First-principles data

formula, space group, method, remark, energy of mixing from YAuAgIn and YAuAgGa in the F-43m structure [meV/atom]
Ag3 Au3 Ga2 In1 Y3, Imm2, DFT (PBEsol), doubtful: the cell and its end members may not have kept one structure, 1.782